DFT results

Task: estimate the DFT-r2SCAN result for LaAuGa5 (P4/mmm).
Answer: number of electrons in occupied 4s states per Ga atom 1.2, DOS-weighted average of E − E$_{F}$ over occupied Ga 4s states -6.04 eV, number of electrons in occupied 4p states per Ga atom 1.8 and DOS-weighted average of E − E$_{F}$ over occupied Ga 4p states -3.39 eV

Q: What does DFT-r2SCAN give for Pd$_{3}$AuZn$_{6}$ (P2$_{1}$/m, #11)?
A: The number of electrons in occupied 4d states per Pd atom is 9.6, the DOS-weighted average of E − E$_{F}$ over occupied Pd 4d states is -3.35 eV, the number of electrons in occupied 5d states per Au atom is 9.8, the DOS-weighted average of E − E$_{F}$ over occupied Au 5d states is -5.26 eV, the number of electrons in occupied 3d states per Zn atom is 10 and the DOS-weighted average of E − E$_{F}$ over occupied Zn 3d states is -7.69 eV.

Q: What does DFT-r2SCAN give for AgTiVO$_{5}$ (C2/c, #15)?
A: The number of electrons in occupied 2p states per O atom is 4.8 and the oxygen 2p band centre (filled states only, valence band top at zero) is -3.38 eV.

Q: What does r2SCAN+U give for MnFeTi2O6 (P1)?
A: The number of electrons in occupied 3d states per Mn atom is 5.1, the manganese 3d band centre (filled states only, valence band top at zero) is -2.75 eV, the number of electrons in occupied 3d states per Fe atom is 6.1, the iron 3d band centre (filled states only, valence band top at zero) is -3.42 eV, the number of electrons in occupied 3d states per Ti atom is 1.9 and the titanium 3d band centre (filled states only, valence band top at zero) is -4.56 eV.

Q: What does DFT-r2SCAN give for LiSr$_{3}$Be$_{3}$(BO$_{3}$)$_{3}$F$_{4}$ (R3m, #160)?
A: The number of electrons in occupied 2p states per B atom is 1.1, the boron 2p band centre (filled states only, valence band top at zero) is -4.30 eV, the number of electrons in occupied 2p states per O atom is 5.0, the oxygen 2p band centre (filled states only, valence band top at zero) is -2.59 eV, the number of electrons in occupied 2p states per F atom is 5.7 and the fluorine 2p band centre (filled states only, valence band top at zero) is -3.71 eV.

Task: estimate the r2SCAN+rVV10 result for C$_{18}$H$_{12}$Lu$_{2}$O$_{14}$ (P$\bar{1}$, #2).
Answer: number of electrons in occupied 2p states per C atom 2.5, carbon 2p band centre (filled states only, valence band top at zero) -4.62 eV, number of electrons in occupied 2p states per O atom 4.7 and oxygen 2p band centre (filled states only, valence band top at zero) -3.34 eV

Task: estimate the DFT-r2SCAN result for MnCo$_{3}$ (Immm, #71).
Answer: number of electrons in occupied 3d states per Mn atom 5.8, DOS-weighted average of E − E$_{F}$ over occupied Mn 3d states -2.36 eV, number of electrons in occupied 3d states per Co atom 7.7 and DOS-weighted average of E − E$_{F}$ over occupied Co 3d states -2.99 eV

Q: What does DFT-r2SCAN give for Ca$_{2}$Cu$_{3}$Ga$_{4}$Al (P$\bar{4}$m2, #115)?
A: The number of electrons in occupied 3d states per Cu atom is 9.7, the DOS-weighted average of E − E$_{F}$ over occupied Cu 3d states is -3.32 eV, the number of electrons in occupied 4s states per Ga atom is 1.3, the DOS-weighted average of E − E$_{F}$ over occupied Ga 4s states is -6.38 eV, the number of electrons in occupied 4p states per Ga atom is 2.7 and the DOS-weighted average of E − E$_{F}$ over occupied Ga 4p states is -2.69 eV.

Task: estimate the DFT-r2SCAN result for Sr$_{2}$Ag$_{4}$In$_{3}$Sn (P$\bar{4}$m2, #115).
Answer: number of electrons in occupied 4d states per Ag atom 9.8, DOS-weighted average of E − E$_{F}$ over occupied Ag 4d states -5.13 eV, number of electrons in occupied 5s states per In atom 1.5, DOS-weighted average of E − E$_{F}$ over occupied In 5s states -5.52 eV, number of electrons in occupied 5p states per In atom 2.6 and DOS-weighted average of E − E$_{F}$ over occupied In 5p states -2.19 eV

Q: What does DFT-r2SCAN give for Ag8Ga3 (C2/m)?
A: The number of electrons in occupied 4d states per Ag atom is 9.8, the DOS-weighted average of E − E$_{F}$ over occupied Ag 4d states is -5.16 eV, the number of electrons in occupied 4s states per Ga atom is 1.4, the DOS-weighted average of E − E$_{F}$ over occupied Ga 4s states is -6.63 eV, the number of electrons in occupied 4p states per Ga atom is 2.6 and the DOS-weighted average of E − E$_{F}$ over occupied Ga 4p states is -3.59 eV.

Q: What does DFT-r2SCAN give for Zr$_{5}$TiCo$_{6}$ (C2/m, #12)?
A: The number of electrons in occupied 4d states per Zr atom is 3.2, the DOS-weighted average of E − E$_{F}$ over occupied Zr 4d states is -2.17 eV, the number of electrons in occupied 3d states per Ti atom is 2.9, the DOS-weighted average of E − E$_{F}$ over occupied Ti 3d states is -2.17 eV, the number of electrons in occupied 3d states per Co atom is 7.9 and the DOS-weighted average of E − E$_{F}$ over occupied Co 3d states is -1.97 eV.

Q: What does DFT-r2SCAN give for La$_{2}$Ni$_{4}$Ge$_{3}$Sb (P4mm, #99)?
A: The number of electrons in occupied 4s states per Ge atom is 1.4, the DOS-weighted average of E − E$_{F}$ over occupied Ge 4s states is -8.98 eV, the number of electrons in occupied 4p states per Ge atom is 3.0, the DOS-weighted average of E − E$_{F}$ over occupied Ge 4p states is -3.21 eV, the number of electrons in occupied 5s states per Sb atom is 1.5 and the DOS-weighted average of E − E$_{F}$ over occupied Sb 5s states is -10.16 eV.

Q: What does DFT-r2SCAN give for NaLi2AsO4 (Pmn21)?
A: The number of electrons in occupied 4s states per As atom is 0.5, the arsenic 4s band centre (filled states only, valence band top at zero) is -7.38 eV, the number of electrons in occupied 4p states per As atom is 1.2, the arsenic 4p band centre (filled states only, valence band top at zero) is -3.90 eV, the number of electrons in occupied 2p states per O atom is 5.1 and the oxygen 2p band centre (filled states only, valence band top at zero) is -1.60 eV.

Task: estimate the DFT-r2SCAN result for SrCaTi2O6 (Cmcm).
Answer: number of electrons in occupied 3d states per Ti atom 2.0, titanium 3d band centre (filled states only, valence band top at zero) -3.24 eV, number of electrons in occupied 2p states per O atom 5.1 and oxygen 2p band centre (filled states only, valence band top at zero) -2.17 eV

Q: What does DFT-r2SCAN give for La$_{2}$ON (R$\bar{3}$m, #166)?
A: The number of electrons in occupied 5d states per La atom is 1.5, the DOS-weighted average of E − E$_{F}$ over occupied La 5d states is -3.00 eV, the number of electrons in occupied 4f states per La atom is 0.2, the DOS-weighted average of E − E$_{F}$ over occupied La 4f states is -2.91 eV, the number of electrons in occupied 2p states per O atom is 4.8 and the DOS-weighted average of E − E$_{F}$ over occupied O 2p states is -4.95 eV.

Task: estimate the r2SCAN+rVV10 result for NaTl$_{2}$PbBr$_{5}$ (Cmc2$_{1}$, #36).
Answer: number of electrons in occupied 4p states per Br atom 5.4 and bromine 4p band centre (filled states only, valence band top at zero) -1.63 eV